a-InGaZnO₄ at a low density of 5.24 g/cm³, O atom (bonded to 2 In and 2 Zn; 3.78 Å from the defect) at interstitial H (charge +1; as a hydroxyl; nearest metals Ga at 2.4 Å, Zn at 2.4 Å, In at 3.1 Å, Ga at 3.3 Å and Ga at 3.3 Å); HSE06 on r2SCAN geometries (remark: such values missed their lab check; a learned potential made the glass); NQCC C_Q for ¹⁷O: 2.57 MHz